formula & space group & system & functional & remark & result \\
\hline
LaNbS4 & I41/a & - & PBEsol0 & - & computed band gap 2.78 eV \\
trigonal TiSnTaTe$_{6}$ (titanium tin tantalum telluride) & No. 156 & - & r2SCAN+D3(BJ) & - & volume 29.1 Å³ per atom \\
rhombohedral GaAl$_{3}$BN$_{5}$ & No. 160 & in the InAl$_{3}$BN$_{5}$ lattice & r²SCAN & - & electron effective mass 0.42 electron masses \\
PuPt2Si2 & P4/nmm & +1% biaxial strain in the (001) plane & PBEsol & not the ground state & computed band gap 0.00 eV \\
monoclinic Ta$_{2}$Se$_{3}$ (tantalum selenide) & No. 11 & (100) in-plane biaxial strain of +0.75% & PET-OMAD-S (machine-learned potential) & - & energy relative to the unstrained cell 1.109 meV/atom; mean in-plane stress, positive in tension 1.193 GPa \\
hexagonal ZrCoGe (zirconium cobalt germanide) & No. 194 & - & PBEsol & - & bulk modulus 167 GPa \\
hexagonal Ti$_{4}$AlSiC$_{2}$ & No. 187 & - & AM05 & - & density of states within about 0.2 eV of the Fermi level 0.387 states/eV per atom \\
orthorhombic La-Ir-Ga compound LaIrGa$_{2}$ & No. 63 & - & LDA & doubtful: it includes the strain energy of another functional's geometry & formation energy -0.72 eV per atom \\
PdNiSn4 & P4/mmm & +2.25% uniaxial strain along [001], other dimensions held & LDA & - & density of states within about 0.2 eV of the Fermi level 0.439 states/eV per atom \\
tetragonal Ru-Al compound Ru$_{4}$Al & No. 87 & - & PBEsol & doubtful & density of states within about 0.2 eV of the Fermi level 1.216 states/eV per atom \\
orthorhombic SeO$_{2}$ & No. 26 & (010) in-plane biaxial strain of -2% & HSE06+BSE & - & median energy of the optical transitions 7.200 eV \\
orthorhombic Zr$_{2}$Cr$_{2}$CN$_{3}$ & No. 44 & - & PBEsol & - & volume 10.3 Å³ per atom \\